## PbGa3O6 [R-3]
r2SCAN results
formation energy per atom: -1.53 eV per atom

## Sr5Ga3 [I4/mcm]
r2SCAN results
density: 3.79 g cm⁻³
decomposition energy ΔEd (compound minus competing phases): 12 meV/atom
atomisation energy per atom: 2.56 eV per atom
Fermi-level density of states: 0.57 per eV per atom